Calculated properties

Task: estimate the r²SCAN + SOC result for Hf3Fe8Si (R3m).
Answer: orbital moment per Si atom (M ∥ c) -0.003 μ_B and Si orbital moment for magnetization along the a axis -0.002 μ_B

Task: estimate the r²SCAN + SOC result for TiCoNiGe (I-4m2).
Answer: orbital moment per Ti atom (M ∥ c) -0.012 μ_B and Co orbital moment for magnetization along the a axis 0.035 μ_B

Q: What does r²SCAN + SOC give for NiRuPt2 (Pmmm)?
A: The orbital moment per Ni atom (M ∥ c) is 0.045 μ_B, the orbital moment per Ru atom (M ∥ c) is 0.073 μ_B, the orbital moment per Pt atom (M ∥ c) is 0.036 μ_B, the m_orb(Ni) for M ∥ b is 0.041 μ_B, the m_orb(Ru) for M ∥ b is 0.082 μ_B and the m_orb(Pt) for M ∥ b is 0.033 μ_B.

Task: estimate the r²SCAN + SOC result for tetragonal Fe2B (I4/mcm).
Answer: orbital moment per Fe atom (M ∥ c) 0.062 μ_B, orbital moment per B atom (M ∥ c) -0.002 μ_B and B orbital moment for magnetization along the a axis -0.002 μ_B

Task: estimate the r²SCAN + SOC result for Ti2FeNi9 (P4/mmm).
Answer: orbital moment per Fe atom (M ∥ c) 0.052 μ_B and Fe orbital moment for magnetization along the a axis 0.050 μ_B

Q: What does r²SCAN + SOC give for Fe2NiPt3 (Cmmm)?
A: The orbital moment per Fe atom (M ∥ c) is 0.073 μ_B, the orbital moment per Ni atom (M ∥ c) is 0.045 μ_B, the Fe orbital moment for magnetization along the a axis is 0.084 μ_B and the Ni orbital moment for magnetization along the a axis is 0.034 μ_B.

Task: estimate the r²SCAN + SOC result for RbMnW2O8 (C2/m).
Answer: Mn orbital magnetic moment (spin quantization axis along [1 0 −0.88]) -0.046 μ_B and orbital moment μL of Mn with magnetisation parallel to [1 −1 2] -0.015 μ_B

Q: What does r²SCAN + SOC give for TiFeCuAl (F-43m)?
A: The orbital moment per Fe atom (M ∥ c) is 0.029 μ_B and the Fe orbital moment for magnetization along the a axis is 0.032 μ_B.

Q: What does r²SCAN + SOC give for Fe2CoGaC (C2/m)?
A: The Fe orbital magnetic moment (spin quantization axis along [1 0 0.09]) is 0.054 μ_B, the Co orbital magnetic moment (spin quantization axis along [1 0 0.09]) is 0.051 μ_B, the Fe orbital magnetic moment (spin quantization axis along [−0.02 0 1]) is 0.036 μ_B and the Co orbital magnetic moment (spin quantization axis along [−0.02 0 1]) is 0.070 μ_B.

Task: estimate the r²SCAN + SOC result for CsCrP2OS6 (C2).
Answer: m_orb(Cr) for M ∥ b -0.018 μ_B and Cr orbital magnetic moment (spin quantization axis along [1 0 0.84]) -0.026 μ_B

Q: What does r²SCAN + SOC give for RuPd2Pt8 (C2/m)?
A: The Ru orbital magnetic moment (spin quantization axis along [0.58 0 1]) is 0.068 μ_B, the Pd orbital magnetic moment (spin quantization axis along [0.58 0 1]) is 0.004 μ_B, the m_orb(Ru) for M ∥ b is 0.080 μ_B and the m_orb(Pd) for M ∥ b is -0.005 μ_B.

Task: estimate the r²SCAN + SOC result for Mn3FePd12 (P4/mmm).
Answer: Fe orbital moment for magnetization along the a axis 0.059 μ_B

Task: estimate the r²SCAN + SOC result for ScMoF6 (Fm-3m).
Answer: orbital moment per Mo atom (M ∥ c) -0.074 μ_B and Mo orbital moment for magnetization along the a axis -0.074 μ_B

Task: estimate the r²SCAN + SOC result for Fe3SnGe (R-3m).
Answer: orbital moment per Fe atom (M ∥ c) 0.057 μ_B, orbital moment per Sn atom (M ∥ c) 0.005 μ_B, Fe orbital moment for magnetization along the a axis 0.062 μ_B and Sn orbital moment for magnetization along the a axis -0.001 μ_B

Task: estimate the r²SCAN + SOC result for NaSrCrH6 (F-43m).
Answer: orbital moment per Cr atom (M ∥ c) -0.013 μ_B and Cr orbital moment for magnetization along the a axis -0.013 μ_B

Q: What does r²SCAN + SOC give for KCuVBr5 (C2/c)?
A: The Cu orbital magnetic moment (spin quantization axis along [1 0 0.48]) is 0.018 μ_B and the V orbital magnetic moment (spin quantization axis along [1 0 0.48]) is -0.029 μ_B.

Q: What does r²SCAN + SOC give for Mn4FeGe3 (P-31m)?
A: The orbital moment per Fe atom (M ∥ c) is 0.071 μ_B and the orbital moment μL of Fe with magnetisation parallel to [1 −1 0] is 0.048 μ_B.

Q: What does r²SCAN + SOC give for CrRuGa (I4mm)?
A: The orbital moment per Cr atom (M ∥ c) is 0.004 μ_B, the orbital moment per Ru atom (M ∥ c) is 0.009 μ_B, the orbital moment μL of Cr with magnetisation parallel to [110] is 0.005 μ_B and the orbital moment μL of Ru with magnetisation parallel to [110] is 0.006 μ_B.

Task: estimate the r²SCAN + SOC result for Ba2ScRuO6 (Fm-3m).
Answer: orbital moment per Ru atom (M ∥ c) -0.014 μ_B and Ru orbital moment for magnetization along the a axis -0.013 μ_B

Q: What does r²SCAN + SOC give for BaFeRuAs2 (I-4m2)?
A: The orbital moment μL of Fe with magnetisation parallel to [1 −1 0] is 0.074 μ_B and the orbital moment μL of Fe with magnetisation parallel to [110] is 0.074 μ_B.

Q: What does r²SCAN + SOC give for Mg3MnNi8 (R3m)?
A: The orbital moment per Mn atom (M ∥ c) is 0.013 μ_B and the Mn orbital moment for magnetization along the a axis is 0.013 μ_B.

Task: estimate the r²SCAN + SOC result for MnFeB (Pnma).
Answer: orbital moment per Mn atom (M ∥ c) 0.009 μ_B, orbital moment per Fe atom (M ∥ c) 0.036 μ_B, m_orb(Mn) for M ∥ b 0.013 μ_B and m_orb(Fe) for M ∥ b 0.039 μ_B

Q: What does r²SCAN + SOC give for Fe2As3 (R-3c)?
A: The orbital moment per Fe atom (M ∥ c) is 0.046 μ_B.

Q: What does r²SCAN + SOC give for Mn3Zn2Ga2 (C2/m)?
A: The Ga orbital magnetic moment (spin quantization axis along [−0.45 0 1]) is -0.003 μ_B and the orbital moment μL of Ga with magnetisation parallel to [203] is -0.002 μ_B.

Task: estimate the r²SCAN + SOC result for Fe3Co4Rh (P4/mmm).
Answer: orbital moment per Rh atom (M ∥ c) 0.078 μ_B and Rh orbital moment for magnetization along the a axis 0.088 μ_B

Q: What does r²SCAN + SOC give for pyroxene NaGe2VO6?
A: The V orbital magnetic moment (spin quantization axis along [1 0 −0.89]) is -0.039 μ_B.

Q: What does r²SCAN + SOC give for TiCrRh6 (P4/mmm)?
A: The orbital moment per Cr atom (M ∥ c) is 0.004 μ_B and the Cr orbital moment for magnetization along the a axis is 0.006 μ_B.

Task: estimate the r²SCAN + SOC result for FeCoSi (P63/mmc).
Answer: orbital moment per Fe atom (M ∥ c) 0.043 μ_B and Fe orbital moment for magnetization along the a axis 0.048 μ_B

Task: estimate the r²SCAN + SOC result for YMgFe (C2/m).
Answer: Y orbital magnetic moment (spin quantization axis along [−0.36 0 1]) -0.003 μ_B, Fe orbital magnetic moment (spin quantization axis along [−0.36 0 1]) 0.054 μ_B, m_orb(Y) for M ∥ b -0.009 μ_B and m_orb(Fe) for M ∥ b 0.052 μ_B

Task: estimate the r²SCAN + SOC result for Mn4FeCo10Si5 (R-3m).
Answer: orbital moment per Fe atom (M ∥ c) 0.042 μ_B and Fe orbital moment for magnetization along the a axis 0.041 μ_B

Q: What does r²SCAN + SOC give for MnAuGa (P-6m2)?
A: The orbital moment per Mn atom (M ∥ c) is 0.013 μ_B, the orbital moment per Au atom (M ∥ c) is 0.021 μ_B, the orbital moment per Ga atom (M ∥ c) is -0.007 μ_B, the Mn orbital moment for magnetization along the a axis is -0.001 μ_B, the Au orbital moment for magnetization along the a axis is 0.020 μ_B and the Ga orbital moment for magnetization along the a axis is -0.004 μ_B.

Q: What does r²SCAN + SOC give for Sc2CoPdC (P4/mmm)?
A: The Co orbital moment for magnetization along the a axis is 0.042 μ_B.